DFT results

the Σ3 (44-5)/(-2-27)[1-10] asymmetric tilt grain boundary in fcc Rh by PBEsol (remark: the same calculation in r2SCAN missed its lab check) -> grain boundary energy 1.384 J/m²